{"formula": "Hf2S3Se", "case": "neutral vacancy on the Se sublattice (site 2 of 2) in a sheet, 36-atom cell, from the pure elements", "xc": "r2SCAN", "remark": "doubtful", "defect formation enthalpy ΔHf [eV]": 3.6}